| compound | system | functional | remark | greatest recoil energy of any of the slab's Si atoms [eV] | greatest recoil energy of any of the slab's F atoms [eV] |
|---|---|---|---|---|---|
| initially bare Si(100), with buckled dimers (p(2×2)), after adding 16.9 F per nm² | one impact of a neutral 25 eV Ar atom, incident along the normal, aimed at a point 0.1 Å from the highest Si atom, on a line that passes 1.43 Å from F 0.7 Å above the top and 1.53 Å from F 0.7 Å above the top, slab at 0 K | r²SCAN molecular dynamics | the total energy wasn't well conserved; one trajectory, not a mean | 5.46 | 3.60 |